Simulation summary

## RuFe2Al3 (#123)
r²SCAN results
net magnetic moment μ: 0.52 μB per atom